DFT results

Crystal & Case & Functional & Remark & Result \\
\hline
NH3(ads) → NH2(ads) + H(ads) on Mo(110) at a CH2CHCH2 precoverage of 2.7 nm⁻² & periodic surface cell of 1.12 square nanometres & harmonic transition-state theory on rev-vdW-DF2 & this method missed its lab check on clean surfaces' barriers; the barrier may be too high, as the path starts above the reactants' lowest state; any barrier to entering the layer is left out & decadic logarithm of the reactive sticking coefficient at 300 °C in the absence of blocking by the layer -2.2 \\
reaction RhCp(CO)2* → Rh(cyclo[CCHCHCHCH])(CO)2* + H* on Rh(111) precovered with 1.3 (Cp) per nm² & periodic surface cell of 1.57 square nanometres & harmonic transition-state theory on optB88-vdW//rev-vdW-DF2 & the same calculation in rev-vdW-DF2 missed its lab check on clean surfaces' barriers; the barrier may be too high, as the path starts above the reactants' lowest state; may be too fast, as any rise to the separated fragments isn't counted & decadic logarithm of the reactive sticking coefficient at 300 °C in the absence of blocking by the layer 0.0 \\
reaction Ru(C6H6)(chd)* → Ru(chd)* + C6H6* on Ru(0001) precovered with 5.0 O per nm² & 1.59 nm² cell, chd: 1,3-cyclohexadiene & harmonic transition-state theory on optB88-vdW//rev-vdW-DF2 & the same calculation in rev-vdW-DF2 missed its lab check on clean surfaces' barriers; any barrier to entering the layer is left out; DFT didn't follow the whole path; the saddle is mainly another motion than the bond's breaking; may be too fast, as any rise to the separated fragments isn't counted & decadic logarithm of the reactive sticking coefficient at 300 °C in the absence of blocking by the layer -2.1 \\
the reaction Co(iPr-dad)2* → Co(CH3CH(CH3)NCHCNCH(CH3)CH3)(iPr-dad)* + H* on Si-terminated CoSi2(111) & iPr-dad: 1,4-diisopropyl-1,4-diazabutadiene & harmonic transition-state theory on RPBE//rev-vdW-DF2 & - & reactive sticking coefficient at 300 °C (log10) -18.9 \\